* Ca2AgFeO3Se (P4/nmm): DFT (r2SCAN) elastic stiffness C11 161 GPa, elastic stiffness C12 97.0 GPa, elastic stiffness C13 58.7 GPa, elastic stiffness C33 141 GPa, elastic stiffness C44 44.3 GPa, elastic stiffness C66 74.7 GPa
* SrHfF6 (P21/c): DFT (r2SCAN) elastic stiffness C46 -2.8 GPa
* LaNiGe2 (Cmcm): DFT (r2SCAN) elastic stiffness C11 150 GPa, elastic stiffness C12 70.1 GPa, elastic stiffness C13 58.8 GPa, elastic stiffness C22 174 GPa, elastic stiffness C23 77.7 GPa, elastic stiffness C33 174 GPa
* CoSbS3 (Pnma): DFT (r2SCAN) elastic stiffness C11 64.7 GPa, elastic stiffness C12 37.5 GPa, elastic stiffness C13 28.4 GPa, elastic stiffness C22 165 GPa, elastic stiffness C23 26.1 GPa, elastic stiffness C33 67.1 GPa
* Ti8PdAg3 (P4/mmm): DFT (r2SCAN) elastic stiffness C11 219 GPa, elastic stiffness C12 45.7 GPa, elastic stiffness C13 113 GPa, elastic stiffness C33 159 GPa, elastic stiffness C44 78.9 GPa, elastic stiffness C66 33.0 GPa
* strontium gallate (P21/c): DFT (r2SCAN) elastic stiffness C46 6.7 GPa
* silver chromium diselenide (R3m): DFT (r2SCAN) (remark: elastically unstable) elastic stiffness C11 123 GPa, elastic stiffness C12 45.9 GPa, elastic stiffness C13 54.1 GPa, elastic stiffness C33 117 GPa, elastic stiffness C44 -16.9 GPa, elastic stiffness C14 -1.3 GPa
* HoPt2Si2 (P4/nmm): DFT (r2SCAN) elastic stiffness C11 239 GPa, elastic stiffness C12 101 GPa, elastic stiffness C13 155 GPa, elastic stiffness C33 246 GPa, elastic stiffness C44 65.2 GPa, elastic stiffness C66 5.4 GPa
* stillwellite-type barium borophosphate: DFT (r2SCAN) elastic stiffness C11 147 GPa, elastic stiffness C12 59.4 GPa, elastic stiffness C13 40.4 GPa, elastic stiffness C33 238 GPa, elastic stiffness C44 36.5 GPa, elastic stiffness C14 -4.4 GPa
* Ta6NbRh (Amm2): DFT (r2SCAN) elastic stiffness C44 74.8 GPa, elastic stiffness C55 82.6 GPa, elastic stiffness C66 84.6 GPa
* AlW4Se8 (F-43m): DFT (r2SCAN) elastic stiffness C11 150 GPa, elastic stiffness C12 62.1 GPa, elastic stiffness C44 60.1 GPa
* Ca4Ag3Ga (P4/mmm): DFT (r2SCAN) elastic stiffness C11 60.8 GPa, elastic stiffness C12 31.0 GPa, elastic stiffness C13 31.4 GPa, elastic stiffness C33 59.4 GPa, elastic stiffness C44 24.3 GPa, elastic stiffness C66 26.8 GPa
* Ag2PdF5 (Immm): DFT (r2SCAN) elastic stiffness C11 186 GPa, elastic stiffness C12 55.3 GPa, elastic stiffness C13 34.1 GPa, elastic stiffness C22 99.8 GPa, elastic stiffness C23 35.2 GPa, elastic stiffness C33 86.1 GPa
* CaFe2AsN (Cmcm): DFT (r2SCAN) elastic stiffness C11 171 GPa, elastic stiffness C12 64.8 GPa, elastic stiffness C13 65.0 GPa, elastic stiffness C22 234 GPa, elastic stiffness C23 55.2 GPa, elastic stiffness C33 189 GPa
* C8H4N2O2 (P21/c): r²SCAN+rVV10 elastic stiffness C11 42.3 GPa, elastic stiffness C12 12.0 GPa, elastic stiffness C13 18.2 GPa, elastic stiffness C22 20.1 GPa, elastic stiffness C23 6.3 GPa, elastic stiffness C33 32.4 GPa
* Ca4MgCu (F-43m): DFT (r2SCAN) elastic stiffness C11 42.0 GPa, elastic stiffness C12 18.7 GPa, elastic stiffness C44 11.5 GPa
* Mg2Pt4Si3 (Cmce): DFT (r2SCAN) elastic stiffness C44 64.4 GPa, elastic stiffness C55 73.2 GPa, elastic stiffness C66 18.7 GPa
* LuCo2Ge2 (I4/mmm): DFT (r2SCAN) elastic stiffness C11 205 GPa, elastic stiffness C12 64.7 GPa, elastic stiffness C13 75.7 GPa, elastic stiffness C33 227 GPa, elastic stiffness C44 85.8 GPa, elastic stiffness C66 94.6 GPa
* NiV9O15 (P-1): r²SCAN+U elastic stiffness C11 344 GPa, elastic stiffness C12 167 GPa, elastic stiffness C13 160 GPa, elastic stiffness C22 348 GPa, elastic stiffness C23 163 GPa, elastic stiffness C33 350 GPa
* Ba8Ni6N7 (C2/c): DFT (r2SCAN) elastic stiffness C44 23.6 GPa, elastic stiffness C55 24.6 GPa, elastic stiffness C66 24.3 GPa, elastic stiffness C15 -1.5 GPa, elastic stiffness C25 -1.5 GPa, elastic stiffness C35 -1.9 GPa
* LaPd4Sn12 (Im-3): DFT (r2SCAN) elastic stiffness C11 118 GPa, elastic stiffness C12 60.6 GPa, elastic stiffness C44 12.4 GPa
* Ag6TeF12 (R-3): DFT (r2SCAN) elastic stiffness C11 68.1 GPa, elastic stiffness C12 50.8 GPa, elastic stiffness C13 50.2 GPa, elastic stiffness C33 90.5 GPa, elastic stiffness C44 10.4 GPa, elastic stiffness C14 0.1 GPa
* magnesium formate dihydrate (P21/c): r²SCAN+rVV10 elastic stiffness C11 53.3 GPa, elastic stiffness C12 21.0 GPa, elastic stiffness C13 26.6 GPa, elastic stiffness C22 33.2 GPa, elastic stiffness C23 22.4 GPa, elastic stiffness C33 51.1 GPa
* β-V3S: DFT (r2SCAN) elastic stiffness C11 315 GPa, elastic stiffness C12 161 GPa, elastic stiffness C13 156 GPa, elastic stiffness C33 358 GPa, elastic stiffness C44 99.6 GPa, elastic stiffness C66 145 GPa
* Ca3Zn2Ge2 (C2/m): DFT (r2SCAN) elastic stiffness C11 85.9 GPa, elastic stiffness C12 23.9 GPa, elastic stiffness C13 34.4 GPa, elastic stiffness C22 105 GPa, elastic stiffness C23 30.5 GPa, elastic stiffness C33 78.7 GPa
* Rh5Ga2As (Pbam): DFT (r2SCAN) elastic stiffness C44 95.8 GPa, elastic stiffness C55 104 GPa, elastic stiffness C66 66.1 GPa
* Y8C3OSe3 (R-3m): DFT (r2SCAN) elastic stiffness C11 187 GPa, elastic stiffness C12 56.3 GPa, elastic stiffness C13 57.1 GPa, elastic stiffness C33 167 GPa, elastic stiffness C44 74.3 GPa, elastic stiffness C14 -18.5 GPa
* Cr(SeO3)2 (P21/c): r²SCAN+U elastic stiffness C44 54.9 GPa, elastic stiffness C55 34.6 GPa, elastic stiffness C66 21.3 GPa, elastic stiffness C15 3.2 GPa, elastic stiffness C25 3.9 GPa, elastic stiffness C35 4.1 GPa
* Fe5Pt3 (Cmmm): DFT (r2SCAN) elastic stiffness C11 259 GPa, elastic stiffness C12 184 GPa, elastic stiffness C13 160 GPa, elastic stiffness C22 226 GPa, elastic stiffness C23 193 GPa, elastic stiffness C33 247 GPa
* Ba2Zn3Ga5 (P-4m2): DFT (r2SCAN) elastic stiffness C11 90.6 GPa, elastic stiffness C12 24.3 GPa, elastic stiffness C13 40.3 GPa, elastic stiffness C33 80.7 GPa, elastic stiffness C44 35.5 GPa, elastic stiffness C66 28.8 GPa
* ScRu4Ga3 (Pmmm): DFT (r2SCAN) elastic stiffness C44 78.7 GPa, elastic stiffness C55 108 GPa, elastic stiffness C66 100 GPa
* Gd2Mo2C3 (C2/m): DFT (r2SCAN) elastic stiffness C11 277 GPa, elastic stiffness C12 105 GPa, elastic stiffness C13 115 GPa, elastic stiffness C22 264 GPa, elastic stiffness C23 65.6 GPa, elastic stiffness C33 341 GPa